Calculated properties

Compound; System; Functional; Remark; Arrhenius activation energy of molecular desorption (250 °C) [eV]; Log10 of the rate constant of molecular desorption in s⁻¹ (150 °C); Log10 of the rate constant of molecular desorption in s⁻¹ (250 °C); Log10 of the rate constant of molecular desorption in s⁻¹ (350 °C)
amorphous SiO2 with 4.1 OH/nm²; "tetraisopropoxohafnium adsorbed on a full inhibitor layer of acetic acid (bound by AcOH + OH* → C2H3O2* + H2O; 3.4 per nm²), less one molecule per cell,, lateral cell area: 1.45 nm²"; transition-state theory on rev-vdW-DF2//r2SCAN+rVV10; "not checked against measurements; one patch of a glass that a learned potential made; the slab has a lower form; with estimated vibrations"; 1.42; 4.8; 8.0; 10.2